Relaxed structures from a DFT study of perovskite SrZrO3 with 1 Y for Zr and 1 Nb for Zr in 8 formula units; lowest arrangement found, stress-free

They can include metastable forms, forms that only their symmetry keeps from distorting, and reference structures, such as a clean host or a free molecule. Many lattices were held, and may come from another functional. Learned potentials proposed many of the starting structures, and made any amorphous part.

A crystal, started in the perovskite structure (NbSr8YZr6O24), relaxed in PBEsol with the lattice free:
{"group": "P-1", "cell": {"a": 8.175, "b": 8.195, "c": 8.201, "alpha": 90.63, "beta": 90.01, "gamma": 90.02}, "sites": [["Nb", "1h", 0.5, 0.5, 0.5], ["O", "2i", 0.0361, 0.2507, 0.4633], ["O", "2i", 0.0394, 0.0363, 0.7494], ["O", "2i", 0.0416, 0.5354, 0.2528], ["O", "2i", 0.0488, 0.751, 0.965], ["O", "2i", 0.2409, 0.4378, 0.972], ["O", "2i", 0.2489, 0.0354, 0.0485], ["O", "2i", 0.2508, 0.957, 0.4713], ["O", "2i", 0.2575, 0.5215, 0.5475], ["O", "2i", 0.4479, 0.7587, 0.9603], ["O", "2i", 0.4562, 0.5388, 0.2689], ["O", "2i", 0.4615, 0.0396, 0.7474], ["O", "2i", 0.4676, 0.2574, 0.4625], ["Sr", "2i", 0.2485, 0.2607, 0.7325], ["Sr", "2i", 0.2492, 0.272, 0.237], ["Sr", "2i", 0.2496, 0.7666, 0.2264], ["Sr", "2i", 0.2497, 0.7708, 0.737], ["Y", "1e", 0.5, 0.5, 0], ["Zr", "1a", 0, 0, 0], ["Zr", "1b", 0, 0, 0.5], ["Zr", "1c", 0, 0.5, 0], ["Zr", "1d", 0.5, 0, 0], ["Zr", "1f", 0.5, 0, 0.5], ["Zr", "1g", 0, 0.5, 0.5]]}

A crystal, started in the perovskite structure (NbSr8YZr6O24), relaxed in r2SCAN+rVV10 with the lattice free:
{"group": "P-1", "cell": {"a": 8.2, "b": 8.215, "c": 8.221, "alpha": 90.49, "beta": 90.0, "gamma": 90.03}, "sites": [["Nb", "1h", 0.5, 0.5, 0.5], ["O", "2i", 0.0345, 0.2508, 0.4636], ["O", "2i", 0.0378, 0.036, 0.7493], ["O", "2i", 0.0406, 0.535, 0.2529], ["O", "2i", 0.0477, 0.7511, 0.9654], ["O", "2i", 0.2407, 0.4398, 0.9721], ["O", "2i", 0.2488, 0.0356, 0.0461], ["O", "2i", 0.2508, 0.9592, 0.4717], ["O", "2i", 0.2576, 0.5209, 0.546], ["O", "2i", 0.4492, 0.7589, 0.9605], ["O", "2i", 0.4577, 0.5388, 0.2693], ["O", "2i", 0.4632, 0.0395, 0.7473], ["O", "2i", 0.4689, 0.2576, 0.4625], ["Sr", "2i", 0.2486, 0.2599, 0.734], ["Sr", "2i", 0.2493, 0.2705, 0.2376], ["Sr", "2i", 0.2496, 0.7691, 0.7375], ["Sr", "2i", 0.2497, 0.7659, 0.2279], ["Y", "1e", 0.5, 0.5, 0], ["Zr", "1a", 0, 0, 0], ["Zr", "1b", 0, 0, 0.5], ["Zr", "1c", 0, 0.5, 0], ["Zr", "1d", 0.5, 0, 0], ["Zr", "1f", 0.5, 0, 0.5], ["Zr", "1g", 0, 0.5, 0.5]]}

A crystal, started in the perovskite structure (NbSr8YZr6O24), relaxed in LDA with the lattice free:
{"group": "P-1", "cell": {"a": 8.102, "b": 8.127, "c": 8.134, "alpha": 90.69, "beta": 90.0, "gamma": 90.03}, "sites": [["Nb", "1h", 0.5, 0.5, 0.5], ["O", "2i", 0.0381, 0.2506, 0.4619], ["O", "2i", 0.0411, 0.0376, 0.7494], ["O", "2i", 0.043, 0.5369, 0.2527], ["O", "2i", 0.05, 0.7509, 0.9636], ["O", "2i", 0.241, 0.4357, 0.9713], ["O", "2i", 0.2489, 0.0355, 0.0508], ["O", "2i", 0.2507, 0.9545, 0.4705], ["O", "2i", 0.2573, 0.5224, 0.5491], ["O", "2i", 0.4466, 0.7585, 0.9588], ["O", "2i", 0.4548, 0.54, 0.2686], ["O", "2i", 0.4599, 0.0407, 0.7476], ["O", "2i", 0.466, 0.2572, 0.4616], ["Sr", "2i", 0.2486, 0.2616, 0.7308], ["Sr", "2i", 0.2496, 0.7722, 0.7358], ["Sr", "2i", 0.2496, 0.2734, 0.2363], ["Sr", "2i", 0.2497, 0.7671, 0.2249], ["Y", "1e", 0.5, 0.5, 0], ["Zr", "1a", 0, 0, 0], ["Zr", "1b", 0, 0, 0.5], ["Zr", "1c", 0, 0.5, 0], ["Zr", "1d", 0.5, 0, 0], ["Zr", "1f", 0.5, 0, 0.5], ["Zr", "1g", 0, 0.5, 0.5]]}
